crystal	space group	case	method	remark	result
intermetallic Cu3Fe2Co	Pm	at 4 GPa	PBEsol	-	volume 11.0 Å³ per atom
As2SSe2	R-3m	+1.2% uniaxial strain along [11-20]	HSE06+D3	-	electron effective mass 0.15 electron masses
intermetallic Ir5GaAl4	P4/mmm	-	r²SCAN	-	volume 13.5 Å³ per atom
TaNTe	P4/nmm	on the lattice of UNTe	rVV10	-	density of states within about 0.2 eV of the Fermi level 0.497 states/eV per atom
indium lanthanum arsenide (In3LaAs2)	P-3m1	-	LDA	-	volume 23.3 Å³ per atom
vanadium copper oxide (V4Cu5O12)	C2/c	-	PBEsol	-	calculated band gap 0.00 eV
intermetallic AgCo3Al4	P4/mmm	-	PET-OMat-S (machine-learned potential)	-	bulk modulus 138 GPa
intermetallic FePd4Zn	P4/mmm	-	PBEsol	not the ground state	volume 13.9 Å³ per atom
SnPd3Te2Se6	P1	-	r²SCAN	-	calculated band gap 0.00 eV
CS2	P42/mnm	+0.75% biaxial strain in the (001) plane	DD-RSH-CAM	-	calculated smallest direct gap 5.946 eV
yttrium aluminum indium nitride (Y3Al3In2N8)	P2/m	-	DD-RSH-CAM	-	calculated smallest direct gap 3.189 eV
tantalum niobium oxide (Ta3NbO10)	P1	-3% uniaxial strain along [100]	r²SCAN	-	lattice constant a 4.730 Å; lattice constant b 5.610 Å; lattice constant c 6.875 Å; density 7.948 g/cm³; mean distance to the nearest neighbour 1.886 Å; shortest distance from O to its first shell of neighbours 1.813 Å